Calculated properties

Within G0W0@ωB97X-D3(BJ)//ωB97X-D3(BJ), gaseous Cu(dmap) (name: (1-dimethylamino-2-propoxo)copper) (remark: not checked against measurements) is found to have a vertical ionization energy from occupied level 19 (counted from the HOMO, degenerate levels as one) of 20.4 eV, a vertical ionization energy from occupied level 20 (counted from the HOMO, degenerate levels as one) of 22.4 eV, a vertical ionization energy from occupied level 21 (counted from the HOMO, degenerate levels as one) of 23.6 eV, a vertical ionization energy from occupied level 22 (counted from the HOMO, degenerate levels as one) of 23.7 eV, a vertical ionization energy from occupied level 23 (counted from the HOMO, degenerate levels as one) of 28.1 eV and a vertical ionization energy from occupied level 24 (counted from the HOMO, degenerate levels as one) of 29.3 eV. gaseous IrClBr3 (name: tribromochloroiridium) was studied in G0W0@ωB97X-D3(BJ)//ωB97X-D3(BJ) (remark: not checked against measurements; a ground state's spin is unsure), where its vertical ionization energy from occupied level 19 (counted from the HOMO, degenerate levels as one) equals 25.1 eV. gaseous Si(SiMe3)Cl2 (name: dichloro(trimethylsilyl)silicon) was studied in G0W0@ωB97X-D3(BJ)//ωB97X-D3(BJ) (remark: not checked against measurements), where its vertical ionization energy from occupied level 19 (counted from the HOMO, degenerate levels as one) equals 25.5 eV. Within G0W0@ωB97X-D3(BJ)//ωB97X-D3(BJ), gaseous Ta(NEt2)3 (name: tris(diethylamido)tantalum) (remark: not checked against measurements) is found to have a vertical ionization energy from occupied level 19 (counted from the HOMO, degenerate levels as one) of 18.7 eV, a vertical ionization energy from occupied level 20 (counted from the HOMO, degenerate levels as one) of 20.6 eV, a vertical ionization energy from occupied level 21 (counted from the HOMO, degenerate levels as one) of 22.6 eV, a vertical ionization energy from occupied level 22 (counted from the HOMO, degenerate levels as one) of 24.2 eV and a vertical ionization energy from occupied level 23 (counted from the HOMO, degenerate levels as one) of 27.1 eV. Within G0W0@ωB97X-D3(BJ)//ωB97X-D3(BJ), gaseous Co(C2Me2)(CO)2(NO) (name: (2-butyne)dicarbonyl(nitrosyl)cobalt) (remark: not checked against measurements; spin-contaminated) is found to have a vertical ionization energy from occupied level 19 (counted from the HOMO, degenerate levels as one) of 15.2 eV, a vertical ionization energy from occupied level 20 (counted from the HOMO, degenerate levels as one) of 15.4 eV, a vertical ionization energy from occupied level 21 (counted from the HOMO, degenerate levels as one) of 15.7 eV, a vertical ionization energy from occupied level 22 (counted from the HOMO, degenerate levels as one) of 15.9 eV, a vertical ionization energy from occupied level 23 (counted from the HOMO, degenerate levels as one) of 16.1 eV and a vertical ionization energy from occupied level 24 (counted from the HOMO, degenerate levels as one) of 16.3 eV. gaseous Co(NMe2) (name: (dimethylamido)cobalt) was studied in G0W0@ωB97X-D3(BJ)//ωB97X-D3(BJ) (remark: not checked against measurements; a ground state's spin is unsure; spin-contaminated), where its vertical ionization energy from occupied level 19 (counted from the HOMO, degenerate levels as one) equals 19.5 eV, its vertical ionization energy from occupied level 20 (counted from the HOMO, degenerate levels as one) equals 22.3 eV and its vertical ionization energy from occupied level 21 (counted from the HOMO, degenerate levels as one) equals 26.6 eV. gaseous TiF4(py) (name: tetrafluoro(pyridine)titanium) was studied in G0W0@ωB97X-D3(BJ)//ωB97X-D3(BJ) (remark: not checked against measurements), where its vertical ionization energy from occupied level 19 (counted from the HOMO, degenerate levels as one) equals 26.2 eV, its vertical ionization energy from occupied level 20 (counted from the HOMO, degenerate levels as one) equals 30.2 eV and its vertical ionization energy from occupied level 21 (counted from the HOMO, degenerate levels as one) equals 35.4 eV. gaseous Si2H5(NiPr2) (name: (diisopropylamino)disilane) was studied in G0W0@ωB97X-D3(BJ)//ωB97X-D3(BJ), where its vertical ionization energy from occupied level 19 (counted from the HOMO, degenerate levels as one) equals 19.0 eV and its vertical ionization energy from occupied level 20 (counted from the HOMO, degenerate levels as one) equals 20.0 eV.